Computed values

With r²SCAN+rVV10, we obtain for the reaction O-ZrI3* + NH3 → O-ZrI2(NH2)* + HI (co-reactant's ligand exchange; following O-H* + ZrI4 → O-ZrI3* + HI; the grafted Zr is bonded to one O and one OH of the surface) on α-cristobalite SiO2(101) surface with 4.9 single silanol groups/nm² (in-plane supercell area of 1.63 nm²) a lower bound on the imaginary frequency of the transition state of 378 cm^-1. With r²SCAN+rVV10, we obtain for the reaction NH2* + H2S → SH* + NH3 (surface group's replacement) on amorphous Si2N2O with 1.7 NH2, 3.4 OH and 3.4 NH per nm² (in-plane supercell area of 1.18 nm²) (remark: one patch of a glass that a learned potential made; so low a frequency is only rough) a lower bound on the imaginary frequency of the transition state of 108 cm^-1.